DFT results

| Compound | System | Method | min. WBO(Hf–O_phosphoryl) | Highest Wiberg bond order from Hf to the ligand's phosphoryl O | WBI of the Hf–O(hydroxide) bond | Smallest WBI between Hf and a coordinated water molecule | Largest Wiberg index between hafnium and any aqua ligand |
|---|---|---|---|---|---|---|---|
| [Hf(HPO4)(OH)(H2O)4]+ in water | pentagonal bipyramidal, singlet, ligand bound by 2 phosphoryl O, protonated at phosphoryl O; ligand, in any protonation state: phosphate | ωB97M-V/SMD//B3LYP-D4 with no outer waters | 0.54 | 0.55 | 1.05 | 0.34 | 0.39 |